interstitial O in non-crystalline In2O3, charge -2, as an oxide ion, with O bonded to In at 2.16 Å, In at 2.17 Å, In at 2.20 Å, In at 2.25 Å | DFT-r2SCAN (remark: a learned potential made the glass) | highest harmonic wavenumber of the defect's atoms, with the host held 529 cm-1 | Bader charge of that O -1.28 e